Simulation summary

With ωB97M-V//ωB97X-D3(BJ), we obtain for the gas-phase dissociative electron attachment e⁻ + Hf(NH2)(NMe2)3 → Hf(NH2)(NMe2)2⁻ + NMe2 (remark: not checked against measurements) a thermochemical threshold at 0 K of 3.94 eV.
With B2GP-PLYP-D3(BJ)//ωB97X-D3(BJ), we obtain for the gas-phase ion-pair formation e⁻ + InMe2(O2CH) → InMe(O2CH)⁺ + CH3⁻ + e⁻ (remark: not checked against measurements) a thermochemical threshold at 0 K of 9.52 eV.
Calculations on the SBr⁻ + O dissociation channel of electron attachment to an isolated SOBr molecule with PBE0-D3(BJ)//ωB97X-D3(BJ) (remark: not checked against measurements) yield a thermochemical threshold at 0 K of 2.29 eV.
With B2GP-PLYP-D3(BJ)//ωB97X-D3(BJ), we obtain for the gas-phase dissociative ionization e⁻ + InCl2(NMe2) → InCl2 + NMe2⁺ + 2 e⁻ (remark: not checked against measurements; a ground state's spin is unsure; the ion is taken intact, though it has a lower isomer) a thermochemical threshold at 0 K of 11.21 eV.
Calculations on the gas-phase dissociative electron attachment e⁻ + In(CH2tBu)Cl2 → InCl2 + CH2tBu⁻ with ωB97M-V//ωB97X-D3(BJ) (remark: not checked against measurements) yield a thermochemical threshold at 0 K of 2.58 eV.
With ωB97M-V//ωB97X-D3(BJ), we obtain for the gas-phase ion-pair formation e⁻ + CH2(SiMe3)2 → CH2SiMe3⁻ + SiMe3⁺ + e⁻ (parent molecule: bis(trimethylsilyl)methane) (remark: not checked against measurements) a thermochemical threshold at 0 K of 9.21 eV.
With PBE0-D3(BJ)//ωB97X-D3(BJ), we obtain for the gas-phase dissociative ionization e⁻ + AsH2(iPr) → AsH2 + iPr⁺ + 2 e⁻ (remark: not checked against measurements) a thermochemical threshold at 0 K of 9.74 eV.
With PBE0-D3(BJ)//ωB97X-D3(BJ), we obtain for the gas-phase dissociative electron attachment e⁻ + SnMe(NH2)2 → Sn(NH2)2 + CH3⁻ (remark: not checked against measurements) a thermochemical threshold at 0 K of 0.98 eV.
Calculations on the gas-phase dissociative electron attachment e⁻ + SiH(NMe2) → Si(NMe2) + H⁻ with PBE0-D3(BJ)//ωB97X-D3(BJ) (remark: not checked against measurements) yield a thermochemical threshold at 0 K of 2.46 eV.
With CCSD(T)//ωB97X-D3(BJ), we obtain for the gas-phase dissociative ionization e⁻ + CoO(OH) → Co(OH)⁺ + O + 2 e⁻ (remark: not checked against measurements; a large triples correction) a thermochemical threshold at 0 K of 12.64 eV.
With CCSD(T)//ωB97X-D3(BJ), we obtain for the gas-phase ion-pair formation e⁻ + MgCl(OiPr) → Mg(OiPr)⁺ (rearranged) + Cl⁻ + e⁻ (remark: not checked against measurements) a thermochemical threshold at 0 K of 8.38 eV.
Calculations on the gas-phase dissociative ionization e⁻ + GaMe2(OSiH3) → GaMe(OSiH3)⁺ + CH3 + 2 e⁻ with B2GP-PLYP-D3(BJ)//ωB97X-D3(BJ) (remark: not checked against measurements) yield a thermochemical threshold at 0 K of 9.71 eV.
With r2SCAN-D4//ωB97X-D3(BJ), we obtain for the gas-phase electron–ZrF2(NH2) collision process yielding the ZrF(NH2)⁺ fragment ion, a neutral F atom and 2 free electrons (remark: not checked against measurements) a thermochemical threshold at 0 K of 13.47 eV.
With PBE0-D3(BJ)//ωB97X-D3(BJ), we obtain for the gas-phase dissociative electron attachment e⁻ + CH2C≡CH → C2H⁻ + CH2 (parent molecule: propargyl radical) (remark: not checked against measurements) a thermochemical threshold at 0 K of 3.52 eV.
Calculations on the gas-phase electron–MnOCl collision process yielding the MnO⁺ fragment ion, a neutral Cl atom and 2 free electrons with CCSD(T)//ωB97X-D3(BJ) (remark: not checked against measurements) yield a thermochemical threshold at 0 K of 12.38 eV.
Calculations on the gas-phase dissociative electron attachment e⁻ + AlF3(C2H4) → AlF3⁻ + C2H4 with r2SCAN-D4//ωB97X-D3(BJ) (remark: not checked against measurements) yield a thermochemical threshold at 0 K of -0.31 eV.